DFT results

With r²SCAN, we obtain for rubidium replacing barium (Rb_Ba) in tetragonal Ag2 Ba1 Sn2 (I4/mmm, #139) (site fraction 1/5) a substitution energy of 1.9 eV.
With r²SCAN, we obtain for the (11-20) surface of Cd4HgSe5 (R3m) (8.6 Å film) an average nearest-neighbour interatomic distance of 2.603 Å, a slab thickness between the outermost nuclei of 7.135 Å and a min. internuclear distance of 2.585 Å.
With HSE06, we obtain for Na3InP2O8 (C2/m) a computed largest energy gap near the Fermi level of 5.366 eV and a computed energy separation between the highest filled and lowest empty states of 5.366 eV.
With HSE06, we obtain for neutral antisite tin on the rhodium sublattice (Sn_Rh) (site 2 of 3) in tetragonal Bi1 Rh4 Sn3 Sr2 (P-4m2, #115) (supercell size: 30 atoms, reference: pure elements) (remark: doubtful: it includes the strain energy of another functional's geometry) an E_form of 1.7 eV.
With PET-OMat-S+D3(BJ) (machine-learned potential), we obtain for arsenic replacing selenium (As_Se) in hexagonal Cl1 Sb1 Se1 (P63mc, #186) (site fraction 1/18) a substitution energy of 1.1 eV.
With EAM (force field), we obtain for tetragonal Pd1 Ti1 Zr1 (P4/mmm, #123) (remark: doubtful: it relaxed to a cell whose proportions differ from the given one's by over 8%) a lowest optical-branch frequency at the BZ center (negative for an imaginary mode) of 90.72 1/cm.
With HSE06, we obtain for a tetragonal Au1 Ga1 Mg2 Sr1(1 0 0) slab (I4mm, #107) (slab thickness = 8.9 Å) an electronic DOS in a window of about ±0.2 eV centered on the Fermi energy of 0.578 states/eV per atom.
With HSE06+D3(BJ), we obtain for a sheet of HfSTe (P3m1) (2 layers) a computed lowest direct bandgap of 1.169 eV.
Calculations on neutral antisite rhodium on the iridium sublattice (Rh_Ir) (next to 8 Co and 4 Ni) in tetragonal Co4 Ir2 Ni1 Rh1 (P4/mmm, #123) (supercell size: 32 atoms, reference: pure elements) with MACE-MPA-0 (machine-learned potential) yield an E_form of 0.1 eV.
Calculations on a tetragonal Gd1 K1 Te4(1 0 0) slab (P4/nbm, #125) (slab thickness = 10.1 Å) with r²SCAN yield an electron affinity (EA) of 3.9 eV.
With WC, we obtain for a rhombohedral Sn1 Y4 Zn3(10-10) slab (R-3m, #166) (slab thickness = 5.8 Å) a WF of 2.7 eV.
Calculations on a trigonal C2 Ga2 Ta1 Ti3(11-20) slab (P3m1, #156) (slab thickness = 7.6 Å) with PET-OMat-S (machine-learned potential) yield a γ_surf of 2.4 J m-2.
Calculations on a tetragonal ordered Zr0.8Ti0.2N(1 1 0) slab (I4/m, #87) (slab thickness = 15.1 Å) with HSE06 yield a WF of 2.1 eV.
Calculations on oxygen replacing nitrogen (O_N) in cubic zirconium nitride (site fraction 1/16) with LDA (remark: doubtful: it includes the strain energy of another functional's geometry) yield a substitution energy of -1.5 eV.
With r²SCAN, we obtain for a monoclinic Ba2 O6 Re1 Sr1(0 1 0) slab (C2/m, #12) (slab thickness = 6.0 Å) a γ_surf of 0.8 J m-2.
Calculations on tetragonal Bi2 Co1 Hf4 (I4/mcm, #140) with PBEsol yield a lowest optical-branch frequency at the BZ center (negative for an imaginary mode) of 68.00 1/cm.
Calculations on a neutral As interstitial in Ca3AsP2 (P-62m) (36-atom cell, from the pure elements) with PBEsol yield an E_form of 1.3 eV.
With AM05, we obtain for TaNi5 (P2/m) a volume of 11 A^3/atom.
With PET-OMAD-S (machine-learned potential), we obtain for the neutral tellurium vacancy (V_Te) (site 1 of 4) in orthorhombic ordered CdS0.125Te0.875 (Amm2, #38) (supercell size: 32 atoms, reference: pure elements) an E_form of 2.3 eV.
Calculations on iridium replacing yttrium (Ir_Y) in M'-type yttrium tantalate (site fraction 1/4) with optB88-vdW (remark: doubtful: it includes the strain energy of another functional's geometry) yield a substitution energy of 9.9 eV.
With PET-OMAD-S (machine-learned potential), we obtain for triclinic Al9 Ir3 Mo1 Pt3 W8 (P1, #1) a Voigt–Reuss–Hill shear modulus of 84.34 GPa, an isotropic Young's modulus in the Voigt–Reuss–Hill (VRH) scheme of 224.8 GPa, an ω_max(Γ) of the simulation cell of 496.0 1/cm, a mixing energy relative to Mo3IrPtAl3 and W3IrPtAl3 in the P3 structure of -0.502 meV per atom, a Poisson's ratio (Voigt–Reuss–Hill average) of 0.332 and a longitudinal sound velocity vl (polycrystalline) of 4.932 km/s.
With PBEsol, we obtain for trigonal Bi2 Fe1 Zr6 (P31m, #157) an electronic DOS in a window of about ±0.4 eV centered on the Fermi energy of 0.977 states/eV per atom.
With PBEsol, we obtain for zinc replacing aluminum (Zn_Al) in Cr3Si-type Mo3Al (site fraction 1/8) an electronic DOS in a window of about ±0.4 eV centered on the Fermi energy of 0.423 states/eV per atom.
With PBEsol, we obtain for a monoclinic Au1 Sb1 Sn1 Te3(0 1 0) slab (P21/m, #11) (slab thickness = 4.3 Å) a computed bandgap of 0.7 eV.